Calculated properties

r2SCAN meta-GGA gives the (130) facet of CoTa4C2 (Cmcm) a specific surface energy of 2.43 J/m2. r2SCAN meta-GGA gives the (001) facet of SnK3Te3 (C2/m) a specific surface energy of 0.23 J/m2. r2SCAN meta-GGA gives the (112) facet of W7Ti (P4/mmm) a specific surface energy of 3.40 J/m2. r2SCAN meta-GGA predicts that the (001) facet of PtFe3MnB4 (P42mc) has a specific surface energy of 2.21 J/m2. r²SCAN+rVV10 predicts that the (201) facet of VSI (C2/m) has a specific surface energy of 0.25 J/m2. r2SCAN meta-GGA gives the (331) surface of YMgCu4 (F-43m) a specific surface energy of 1.50 J/m2. DFT (PBEsol) predicts that the (114) facet of Be3Fe4Si (I4/mcm) has a specific surface energy of 2.76 J/m2. r²SCAN+rVV10 predicts that the (110) facet of TiPb9O11 (P4) has a specific surface energy of 0.65 J/m2.